Simulation summary

Calculations on KNbF6 [Fm-3m, #225] with PBEsol yield a lowest zone-centre optic mode frequency (negative when imaginary) of 20.35 cm⁻¹.
Calculations on AgCuCdSiSe4 [I-4, #82] (uniaxial strain ∥ [110]: +3.6%, transverse dimensions constant) with r2SCAN yield a lowest zone-centre optic mode frequency (negative when imaginary) of 36.58 cm⁻¹.
Calculations on SnTiGe2Te2 [P4mm, #99] (ε_[001] = +2.4%, uniaxial) with PBEsol yield a lowest zone-centre optic mode frequency (negative when imaginary) of 35.76 cm⁻¹.
With r2SCAN, we obtain for RbSrSbCl6 [P312, #149] a lowest zone-centre optic mode frequency (negative when imaginary) of 19.03 cm⁻¹.